[HSE06-D3(BJ)//r2SCAN+rVV10] GaF3(01-12) slab at its fivefold-coordinated site, reaction Ga(C2H5)* + F* + Zn(C2H5)2(g) → Ga(C2H5)2* + ZnF(C2H5)(g) at a top Ga atom (originally bonded to 5 F), 2.01 nm² cell (remark: not checked against measurements; a state may be metastable): ligand uptake energy (negative = exothermic) = 0.73 eV
[ωB97M-V//r2SCAN+rVV10] F-covered monoclinic HfO2(-111), 18.3 F atoms/nm², reaction Hf(NMe2)3* + F* + Ga(NMe2)3(g) → Hf(NMe2)4* + GaF(NMe2)2(g) at a top Hf atom (originally bonded to 6 F; already out on the surface, 6.3 Å from its lattice site), in a rebuilt form of the surface, 1.31 nm² cell (remark: not checked against measurements; includes a rearrangement of the surface; the surface has many rebuilt forms, and lower ones may exist; the surface is metastable, as it has a lower form): ligand uptake energy (negative = exothermic) = -0.13 eV